| Compound | Space group | Theory | Remark | Result |
|---|---|---|---|---|
| tungsten hexachloride | R-3, rhombohedral | rVV10 | - | theoretical band-gap energy 1.5 eV |
| mullite-type Bi2Fe4O9 | - | rVV10 | in its own antiferromagnetic order | net spin moment 0.0 μB per atom |